Computed values

Crystal & Case & Method & Remark & Integrated absorption intensity A gained per cell, as for one IR line of equal height [km/mol] \\
\hline
bare Ru(0001) surface & gain peak (mostly the C-O stretch of O bonded to C and Ru) in the infrared difference spectrum (after less before, reacting groups only, field normal to the surface, 20 cm-1 line width) of the step W(CO)5* → W(CO)4* + CO* (earlier: W(CO)6 dissociates at its bond to CO), simulation cell of 1.0 nm² & r2SCAN+rVV10 & not checked against measurements; the product may have lower forms & 5.0 \\